compound	symmetry	theory	electronic DOS in a window of about ±0.4 eV centered on the Fermi energy [states/eV per atom]
barium zinc silicide (Ba2ZnSi3)	Fmmm, #69	HISS	0.338